Simulation summary

| crystal | space group | method | remark | result |
|---|---|---|---|---|
| TiMnAl | Amm2 | r²SCAN | - | 44 component of the elastic stiffness tensor in Voigt notation 96.5 GPa; 55 component of the elastic stiffness tensor in Voigt notation 69.1 GPa; 66 component of the elastic stiffness tensor in Voigt notation 71.8 GPa |
| FeGe(BO3)2 | P-1 | r²SCAN+U | - | 11 component of the elastic stiffness tensor in Voigt notation 409 GPa; 12 component of the elastic stiffness tensor in Voigt notation 138 GPa; 13 component of the elastic stiffness tensor in Voigt notation 95.6 GPa; 22 component of the elastic stiffness tensor in Voigt notation 391 GPa; 23 component of the elastic stiffness tensor in Voigt notation 95.7 GPa; 33 component of the elastic stiffness tensor in Voigt notation 226 GPa |
| MgNi3Al9 | C2/m | r²SCAN | - | 46 component of the elastic stiffness tensor in Voigt notation 0.7 GPa |
| La4Pd2Ga5 | P2/m | r²SCAN | - | 44 component of the elastic stiffness tensor in Voigt notation 35.0 GPa; 55 component of the elastic stiffness tensor in Voigt notation 26.7 GPa; 66 component of the elastic stiffness tensor in Voigt notation 24.9 GPa; 15 component of the elastic stiffness tensor in Voigt notation 4.0 GPa; 25 component of the elastic stiffness tensor in Voigt notation -1.8 GPa; 35 component of the elastic stiffness tensor in Voigt notation 1.8 GPa |
| LaRuAl5 | P4/mmm | r²SCAN | - | 11 component of the elastic stiffness tensor in Voigt notation 187 GPa; 12 component of the elastic stiffness tensor in Voigt notation 36.6 GPa; 13 component of the elastic stiffness tensor in Voigt notation 46.7 GPa; 33 component of the elastic stiffness tensor in Voigt notation 176 GPa; 44 component of the elastic stiffness tensor in Voigt notation 69.1 GPa; 66 component of the elastic stiffness tensor in Voigt notation 54.8 GPa |
| SrZnMn(PO4)2 | P-1 | r²SCAN+U | - | 24 component of the elastic stiffness tensor in Voigt notation -6.7 GPa; 25 component of the elastic stiffness tensor in Voigt notation 6.2 GPa; 26 component of the elastic stiffness tensor in Voigt notation 5.6 GPa; 34 component of the elastic stiffness tensor in Voigt notation 5.8 GPa; 35 component of the elastic stiffness tensor in Voigt notation 5.9 GPa; 36 component of the elastic stiffness tensor in Voigt notation 3.3 GPa |
| LaMgRh2Si2 | P-3m1 | r²SCAN | - | 11 component of the elastic stiffness tensor in Voigt notation 222 GPa; 12 component of the elastic stiffness tensor in Voigt notation 79.0 GPa; 13 component of the elastic stiffness tensor in Voigt notation 65.2 GPa; 33 component of the elastic stiffness tensor in Voigt notation 179 GPa; 44 component of the elastic stiffness tensor in Voigt notation 62.7 GPa; 14 component of the elastic stiffness tensor in Voigt notation 21.3 GPa |
| Zr3SnO | Cmcm | r²SCAN | - | 11 component of the elastic stiffness tensor in Voigt notation 169 GPa; 12 component of the elastic stiffness tensor in Voigt notation 126 GPa; 13 component of the elastic stiffness tensor in Voigt notation 135 GPa; 22 component of the elastic stiffness tensor in Voigt notation 192 GPa; 23 component of the elastic stiffness tensor in Voigt notation 96.5 GPa; 33 component of the elastic stiffness tensor in Voigt notation 236 GPa |
| (NH4)2Mg3(HPO4)4·8H2O | P-1 | r²SCAN+rVV10 | - | 45 component of the elastic stiffness tensor in Voigt notation -2.6 GPa; 46 component of the elastic stiffness tensor in Voigt notation -1.7 GPa; 56 component of the elastic stiffness tensor in Voigt notation 1.6 GPa |
| VW3P8 | Cm | r²SCAN | - | 44 component of the elastic stiffness tensor in Voigt notation 138 GPa; 55 component of the elastic stiffness tensor in Voigt notation 133 GPa; 66 component of the elastic stiffness tensor in Voigt notation 121 GPa; 15 component of the elastic stiffness tensor in Voigt notation 4.6 GPa; 25 component of the elastic stiffness tensor in Voigt notation 2.3 GPa; 35 component of the elastic stiffness tensor in Voigt notation -13.1 GPa |
| lindgrenite (Cu3Mo2O8(OH)2) | - | r²SCAN | - | 11 component of the elastic stiffness tensor in Voigt notation 74.4 GPa; 12 component of the elastic stiffness tensor in Voigt notation 43.5 GPa; 13 component of the elastic stiffness tensor in Voigt notation 28.8 GPa; 22 component of the elastic stiffness tensor in Voigt notation 133 GPa; 23 component of the elastic stiffness tensor in Voigt notation 37.1 GPa; 33 component of the elastic stiffness tensor in Voigt notation 87.0 GPa |
| BaLa3Te4 | Cmmm | r²SCAN+rVV10 | - | 44 component of the elastic stiffness tensor in Voigt notation 13.3 GPa; 55 component of the elastic stiffness tensor in Voigt notation 61.9 GPa; 66 component of the elastic stiffness tensor in Voigt notation 13.6 GPa |
| CaAu2InAl | P4/nmm | r²SCAN | - | 11 component of the elastic stiffness tensor in Voigt notation 111 GPa; 12 component of the elastic stiffness tensor in Voigt notation 50.9 GPa; 13 component of the elastic stiffness tensor in Voigt notation 71.0 GPa; 33 component of the elastic stiffness tensor in Voigt notation 122 GPa; 66 component of the elastic stiffness tensor in Voigt notation 21.4 GPa |
| Sc3RuAl3Si2 | P-62m | r²SCAN | - | 11 component of the elastic stiffness tensor in Voigt notation 213 GPa; 12 component of the elastic stiffness tensor in Voigt notation 50.0 GPa; 13 component of the elastic stiffness tensor in Voigt notation 78.2 GPa; 33 component of the elastic stiffness tensor in Voigt notation 214 GPa; 44 component of the elastic stiffness tensor in Voigt notation 103 GPa |
| LaMg11Ag | C2/m | r²SCAN | - | 46 component of the elastic stiffness tensor in Voigt notation 0.2 GPa |
| YScIr4 | F-43m | r²SCAN | - | 11 component of the elastic stiffness tensor in Voigt notation 311 GPa; 12 component of the elastic stiffness tensor in Voigt notation 180 GPa; 44 component of the elastic stiffness tensor in Voigt notation 113 GPa |
| C12H18O4 | Cc | r²SCAN+rVV10 | - | 46 component of the elastic stiffness tensor in Voigt notation -2.3 GPa |
| YScS2 | R-3m | r²SCAN | - | 11 component of the elastic stiffness tensor in Voigt notation 168 GPa; 12 component of the elastic stiffness tensor in Voigt notation 54.9 GPa; 13 component of the elastic stiffness tensor in Voigt notation 82.6 GPa; 33 component of the elastic stiffness tensor in Voigt notation 144 GPa; 44 component of the elastic stiffness tensor in Voigt notation 82.1 GPa; 14 component of the elastic stiffness tensor in Voigt notation 35.0 GPa |
| YAl3O6 | C2/c | r²SCAN | - | 46 component of the elastic stiffness tensor in Voigt notation 17.0 GPa |
| C7H4N2O2Se | P21 | r²SCAN+rVV10 | - | 46 component of the elastic stiffness tensor in Voigt notation -1.4 GPa |
| Ca5Co3Si4O16 | P-1 | r²SCAN+U | - | 11 component of the elastic stiffness tensor in Voigt notation 209 GPa; 12 component of the elastic stiffness tensor in Voigt notation 85.8 GPa; 13 component of the elastic stiffness tensor in Voigt notation 71.8 GPa; 22 component of the elastic stiffness tensor in Voigt notation 183 GPa; 23 component of the elastic stiffness tensor in Voigt notation 82.6 GPa; 33 component of the elastic stiffness tensor in Voigt notation 146 GPa |
| C13H22B2N2Zn | P-1 | r²SCAN+rVV10 | - | 24 component of the elastic stiffness tensor in Voigt notation -0.2 GPa; 25 component of the elastic stiffness tensor in Voigt notation -0.5 GPa; 26 component of the elastic stiffness tensor in Voigt notation 3.6 GPa; 34 component of the elastic stiffness tensor in Voigt notation -0.8 GPa; 35 component of the elastic stiffness tensor in Voigt notation -0.8 GPa; 36 component of the elastic stiffness tensor in Voigt notation -1.8 GPa |
| CaYP7O20 | C2/c | r²SCAN | - | 46 component of the elastic stiffness tensor in Voigt notation 2.8 GPa |
| GeSb3Te6 | P21/m | r²SCAN+rVV10 | elastically unstable | 11 component of the elastic stiffness tensor in Voigt notation 37.2 GPa; 12 component of the elastic stiffness tensor in Voigt notation 16.1 GPa; 13 component of the elastic stiffness tensor in Voigt notation 23.0 GPa; 22 component of the elastic stiffness tensor in Voigt notation 66.2 GPa; 23 component of the elastic stiffness tensor in Voigt notation 14.0 GPa; 33 component of the elastic stiffness tensor in Voigt notation 32.0 GPa |